With HSE06 on r²SCAN geometries, we obtain for a Ga atom (neighbours O at 1.82, 1.84 and 1.88 Å; nearest metal Ga at 2.58 Å; 1.98 Å from the defect) with the most spin in its sphere at an O vacancy (charge +1; the missing O was bonded to 3 Ga; nearest metals Ga at 1.8 Å, Ga at 2.0 Å, Ga at 2.4 Å, Ga at 2.8 Å and Zn at 3.4 Å) in amorphous InGaZnO4 (cooled at 3 K/ps) (remark: not checked against measurements; a learned potential made the glass; this method's Ga and In couplings were 30 to 70% too small in two measured radicals; the isotropic part lacks core polarization; this form is never the stable one in HSE06) an isotropic component of the ⁶⁹Ga hyperfine coupling tensor of 1537 MHz, a principal value of A(⁶⁹Ga) with the smallest magnitude of 1453 MHz, a ⁶⁹Ga HFC tensor principal value of intermediate magnitude of 1457 MHz and a ⁶⁹Ga hyperfine tensor eigenvalue of greatest magnitude of 1702 MHz.

With HISS, we obtain for an Ir_Hf center in m-hafnium oxide (net magnetization 1 μB (q = 0), 0 μB (q = -1)) (remark: such barriers missed their lab check, and real ones can be far lower) a classical electron capture barrier at charge 0 from the configuration coordinate diagram of 1.75 eV and a Marcus barrier height for electron trapping at the defect with charge 0 of 1.77 eV.

With optB88-vdW//rev-vdW-DF2, we obtain for CH₂CN(ads) → CH₂(ads) + CN(ads) on mixed-terminated (Ni/Si) NiSi(111) (remark: not checked against measurements) a ΔE_rxn (species adsorbed separately) of 0.43 eV.

Calculations on 3-hexyne adsorbed on bare Mo(110) (molecular adsorption, coverage 0.89 nm⁻²) with vdW-DF2 (remark: the same calculation in r2SCAN+rVV10 missed its lab check) yield a binding energy to the surface (negative if bound) of -2.73 eV.

Calculations on Rh₂B in Pnma, No. 62 (after r2SCAN structural relaxation, unit cell with b < a < c) with r2SCAN yield a G/A (ballistic) across (001) of 0.495 ×10¹⁵ S/m², a G/A (ballistic) across (100) of 0.619 ×10¹⁵ S/m², a G/A (ballistic) across (010) of 0.649 ×10¹⁵ S/m², a G/A (ballistic) across (110) of 0.645 ×10¹⁵ S/m², a G/A (ballistic) across (101) of 0.598 ×10¹⁵ S/m² and a G/A (ballistic) across (011) of 0.628 ×10¹⁵ S/m².

With HISS, we obtain for a Cr_Ge center in germanium (net magnetization 3 μB (q = -1), 4 μB (q = -2)) (remark: this level is far from its measurements; such values missed their lab check) an energy released on relaxing charge state -1 from the equilibrium geometry of charge state -2 to its own of 0.12 eV, a SHR in charge state -1, from the geometry of charge state -2 of 11, an effective vibrational energy ħΩ of the charge -1 state along the -1/-2 configuration coordinate of 11 meV, an energy released on relaxing charge state -2 from the equilibrium geometry of charge state -1 to its own of 0.09 eV, a SHR in charge state -2, from the geometry of charge state -1 of 9.6 and an effective vibrational energy ħΩ of the charge -2 state along the -1/-2 configuration coordinate of 10 meV.

With r²SCAN+rVV10 on rescaled rev-vdW-DF2 geometries, we obtain for subsurface interstitial H under the Si-terminated IrSi(011) surface (axes b < a < c, the most weakly bound atom of an adsorbed layer of 10.2 H atoms/nm² (8 per cell), with the others left on the surface, most stable site 2.15 to 4.3 Å deep) (remark: the same calculation in rev-vdW-DF2 missed its lab check on pure metals; a whole plane shifted sideways, so it may depend on the slab's size) an energy relative to the H adatom of 1.50 eV.

With RPBE + transition-state theory with r²SCAN vibrations, we obtain for lanthanum disilicide in I4₁/amd, No. 141 (off-stoichiometric, +0.2 at.% Si) (remark: the same calculation in r2SCAN missed its lab check on diffusion in compounds; leaves out a mechanism that could be faster; a lower path may exist) an activation energy for net-transport (non-tracer) diffusion of whole formula units along the c axis at 300 °C of 2.78 eV, a base-10 logarithm of the formula-unit diffusion coefficient for net, non-tracer transport parallel to c, in cm²/s, at 100 °C of -38.9, a base-10 logarithm of the formula-unit diffusion coefficient for net, non-tracer transport parallel to c, in cm²/s, at 300 °C of -25.7 and a base-10 logarithm of the formula-unit diffusion coefficient for net, non-tracer transport parallel to c, in cm²/s, at 400 °C of -22.1.

Calculations on Si3N4 in P63/m (β-Si3N4-type structure, in shear on (01-10) along [0001], other stresses relaxed) with HSE06 on r²SCAN geometries (remark: the same calculation in r2SCAN missed its lab check) yield an ideal shear strength τ_max (estimated at the strain where the r2SCAN stress peaks) of 21.2 GPa.

Calculations on the aqueous cleavage of the Si-N bond of SiCl(OH)2-NHSiH3 (a cluster model of nitride with leftover Cl) by F⁻ (3 extra explicit H2O, [etchant] = 1 M, associative pathway) with r²SCAN-D4/SMD//B3LYP-D4 (remark: this method missed its lab check; a lower path may exist; ωB97M-V's Si-N barriers are far below those from measured etch rates) yield an effective activation Gibbs energy at 25 °C (maximum rise above the lowest preceding minimum, reactants included) of 74.9 kJ mol⁻¹ and a log10 of the pseudo-first-order Eyring rate constant per bond in s⁻¹ at 25 °C and 1 mol/L etchant of -0.3.

Calculations on the reaction O-[C3H9Si]* + HfCp2Me2 → O-Hf(C5H5)2Me* + [C3H9Si]Me (HfCp2Me2 = bis(cyclopentadienyl)dimethylhafnium) at a full inhibitor layer of (dimethylamino)trimethylsilane (bound by SiMe3(NMe2) + H* → SiC3H9* + C2H7N; 2.8 per nm²), less one molecule per cell, on a-SiO₂ with an OH site density of 4.1 sites/nm² (1.45 nm² supercell) with ωB97M-V//r²SCAN+rVV10 (remark: not checked against measurements; one patch of a glass that a learned potential made; the separated products may be too high; the slab has a lower form) yield a reaction energy including product desorption, relative to the separated reactants of -0.79 eV.

Calculations on a surface W atom (bonded to 10 W, and to Cl of the adsorbate; level with the adsorbate-free surface's top heavy atom; one of 3 alike) beside adsorbed atomic Cl on bare W(110) surface (surface coverage 0.88 nm⁻²) with r²SCAN+rVV10 yield a length of the shortest tungsten–tungsten bond of 2.69 angstrom, a largest bond length d(W–W) of 3.20 angstrom and a distance from surface W to the bonded Cl atom of the adsorbate of 2.58 angstrom.

With PBEsol, we obtain for C_i defect in an MIM stack, Mo(110)/a-Al₂O₃/Mo(110) (at interface 1, 1.3 Å away from the last atomic plane of the electrode, 8.9×10¹³ cm⁻²) (remark: one site in one model; includes a wider rearrangement of the stack; not checked against measurements) a formation energy at the electrode's Fermi level (against graphite) of -0.01 eV.

With HSE06 ΔSCF, we obtain for an O atom (bonded to 2 Al at 1.77 to 1.79 Å and 2 In at 2.23 to 2.46 Å; 4.4 Å from the defect's centre; at the interface) at an O vacancy (charge +2; 1.2 Å into the amorphous Al2O3 from the interface) in a stack of amorphous Al2O3 on bixbyite In2O3(001) (remark: atoms' shifts narrowly missed their lab check; one small model of the interface; not converged with the cell's size) a defect-induced shift in the O 1s binding energy of the same atom of 1.79 eV.

With PBEsol + Kubo-Greenwood, we obtain for a random distribution of Li on the Al sublattice of Al₃Li in Pm3̄m, No. 221 (concentration 8% on the aluminum sublattice, 5.8 per 100 sites overall, frozen ions, orientationally averaged) (remark: not checked against measurements) an electrical resistivity in the T → 0 limit of 16.1 uOhm cm and a specific residual resistivity of the defects ρ0/c of 2.8 μΩ cm per % of sites.

Calculations on Si-terminated MnP-type RhSi(011) with In substituted for one Rh atom 3.3 Å below the surface (axis convention b < a < c) with BEEF-vdW on rescaled rev-vdW-DF2 geometries (remark: the same calculation in rev-vdW-DF2 missed its lab check on pure metals; a whole plane shifted sideways, so it may depend on the slab's size) yield an energy change on replacing one rhodium atom with indium drawn from gaseous InH₃ less 3/2 H₂, the removed atom going to solid rhodium of 0.80 eV.